Calculated properties

SrSe2 (C2/c), P substituting for Se, 1 in 16 by r2SCAN => net spin moment of the cell 1 μB, largest spin moment on one atom 0.310 μB
D019 MoCo3 (P6_3/mmc, no. 194), Y at the Mo position, 1 of 6 replaced by PBEsol => substitution energy 1.16 eV
Ti5Ru (P6_3/mmc, no. 194) by PBEsol => bulk modulus 137 GPa
Rb2PdHg2Cl8 (C2/m, no. 12), S at the Cl position (1-fold site), 1 of 16 replaced by PBEsol => net spin moment of the cell 1 μB, largest spin moment on one atom 0.336 μB
CdAl4P4Se (R3m, no. 160), neutral Al self-interstitial, 40-atom supercell, elemental reference states by SevenNet-l3i5+D3(BJ) (machine-learned potential) => formation energy 2.02 eV
Sc4ZrCu5 (P4/mmm, no. 123) by HSE06 => theoretical band gap 0.00 eV
Ag4Cu3Al (R3m), (11-20) surface, 7.0 Å film by EAM (force field) => surface energy 1.24 J/m²
Mo6MnFeAl4C4 (Cm, no. 8) by PET-OMat-S (machine-learned potential) => formation energy -0.19 eV per atom
TiMoGe4 (F222, no. 22) by r2SCAN => density of states within about 0.4 eV of the Fermi level 0.421 states/eV per atom
Zr2Ru2IrRh3 (Fmmm, no. 69) by MACE-MPA-0 (machine-learned potential) => transverse speed of sound in a polycrystal 2.911 km/s, elastic Debye temperature 386.6 K
melanothallite (Cu2OCl2), P at the O position, 1 of 6 replaced by PBEsol => density of states within about 0.4 eV of the Fermi level 0.549 states/eV per atom
Y2NbVO8 (I-4m2, no. 119) by LAK => mean electron effective mass 1.40 electron masses